Simulation summary

With r2SCAN meta-GGA, we obtain for CsF2 (I4/mmm) an a-axis length of 4.136 Å and a unit-cell parameter c of 16.15 Å.

With HSE06+D3(BJ), we obtain for a neutral In vacancy (site 2 of 6) in In3GaSe2S2 (P3m1) (48-atom cell) (remark: doubtful) a net spin magnetic moment per cell of 1 μ_B.

Calculations on Ga substituting for In (12-fold site) in Sc3Rh2In4 (P-6) (1 in 12) with DFT (PBEsol) yield an energy of substitution of -0.32 eV.

With PET-OMAD-S (machine-learned potential), we obtain for the $\mathrm{Te_{P}}$ defect (site 2 of 6) in As$_2$Mo$_3$P$_6$W (Cm, monoclinic) (1 in 18) an energy of substitution of 2.41 eV.

With r2SCAN meta-GGA, we obtain for the (110) NbRhZr$_2$ surface (P4/mmm, tetragonal) (11.6 Å film) a mean nearest-neighbour (NN) spacing of 2.793 Å, a distance between the top and bottom atomic planes of the slab of 9.478 Å and a minimum nearest-neighbour distance of 2.692 Å.

Calculations on the (110) SbSc$_2$Te surface (P4/mmm, tetragonal) (11.6 Å film) with r2SCAN+SOC yield an electronic DOS in a window of about ±0.2 eV centered on the Fermi energy of 0.557 states/eV per atom.

With r2SCAN meta-GGA, we obtain for the $\mathrm{Hf_{Ti}}$ defect (13-fold site) in CuMnTi$_4$ (P4/mmm, tetragonal) (1 in 16) an electronic DOS in a window of about ±0.4 eV centered on the Fermi energy of 1.252 states/eV per atom.

With DFT (PBEsol), we obtain for AsCuZn (F$\bar{4}$3m, cubic) an electronic DOS in a window of about ±0.4 eV centered on the Fermi energy of 0.241 states/eV per atom.

Calculations on the (001) surface of BaTeSe2 (C2/c) (3.6 Å film) with rVV10 yield an ionization potential (IP) of 4.59 eV.

With HSE06 hybrid DFT, we obtain for the (001) surface of NaO4I (C2/c) (5.9 Å film) a calculated direct gap E$_g$,dir of 4.364 eV.

With r2SCAN meta-GGA, we obtain for the (001) BV surface (Pnma, orthorhombic) (8.5 Å film) an electronic DOS in a window of about ±0.2 eV centered on the Fermi energy of 0.552 states/eV per atom.

Calculations on the (010) Cu$_4$Y$_3$Zn$_2$ surface (C2/m, monoclinic) (6.4 Å film) with DFT-LDA (remark: doubtful: it includes the strain energy of another functional's geometry) yield an E$_{surf}$ of 1.52 J m-2.

With HSE06 hybrid DFT, we obtain for the (100) surface of HfTi4C5 (I4/m) (10.3 Å film) a calculated energy gap of 0.00 eV.

Calculations on HfInSc$_2$ (P4/mmm, tetragonal) with r2SCAN meta-GGA yield an enthalpy of formation of -0.28 eV/atom.

With DFT (PBEsol), we obtain for the (101) surface of Fe6Co2N (I4/mmm) (4.1 Å film) an E$_{surf}$ of 2.69 J m-2.

Calculations on O$_6$Ru$_2$Sr (P6$_3$/mcm, hexagonal) with mBEEF (remark: doubtful: it includes the strain energy of another functional's geometry) yield an enthalpy of formation of -1.65 eV/atom.